Simulation summary

At the PBE level, monoclinic Al₆Ni₅Pd (space group C2/m) (+1.5% biaxial strain in the (010) plane) shows an electronic DOS in a window of about ±0.4 eV centered on the Fermi energy of 0.416 states/eV per atom.
At the AM05 level, hexagonal NbTaC₂ (space group P6̄) (+0.75% uniaxial strain along [0001]) shows an electronic DOS in a window of about ±0.4 eV centered on the Fermi energy of 0.569 states/eV per atom.
At the PW91 level, SnPb4Si (space group P3m1) (at 4.5 GPa) shows an electronic DOS in a window of about ±0.4 eV centered on the Fermi energy of 0.267 states/eV per atom.
At the PBEsol level, monoclinic Mo₂HfN₃ (space group C2/m) (-0.8% uniaxial strain along [010]) shows an electronic DOS in a window of about ±0.4 eV centered on the Fermi energy of 0.359 states/eV per atom.